Computed values

DFT (r2SCAN) gives the calcium rhodium iridium phosphide Ca2Rh3IrP4 in P-4m2 a calculated SOC-corrected band gap of 0.00 eV.
DFT (r2SCAN) gives intermetallic Nb2Pd9Au in P4/mmm a shortest Nb–Pd bond length of 2.66 Å, a Pd–Pd nearest-neighbor distance of 2.75 Å and a shortest Pd–Au bond length of 2.79 Å.
DFT (r2SCAN) gives intermetallic MoPd4Pt in P2/m a number of electrons in occupied 4d states per Mo atom of 5.0, a centre of gravity of the occupied Mo 4d states with respect to the Fermi energy of -3.02 eV, a number of electrons in occupied 4d states per Pd atom of 9.2, a centre of gravity of the occupied Pd 4d states with respect to the Fermi energy of -2.93 eV, a number of electrons in occupied 5d states per Pt atom of 8.9 and a centre of gravity of the occupied Pt 5d states with respect to the Fermi energy of -3.77 eV.
DFT (r2SCAN) gives intermetallic TiV5Mo6 in Immm an average volume per atom of 14.5 A^3/atom.